DFT results

In experiments on unstrained RhSn2 (C16, I4/mcm), the band gap is 0 eV (a metal, no gap). With HSE, we obtain for RhSn2 (Fm-3m) (+1% biaxial strain in the (001) plane) a calculated energy band gap of 0.0 eV.
Calculations on AcAgOSe (P4/nmm) (biaxial ε_∥ = +1%, (110) plane) with HSE yield a calculated energy band gap of 1.9 eV.
Calculations on RbCdInBr6 (P312) with r2SCAN+D3(BJ)-ATM yield a calculated energy band gap of 3.3 eV.
With GGA-PBEsol, we obtain for CsSnGaCl₆ (P312) a calculated energy band gap of 2.7 eV.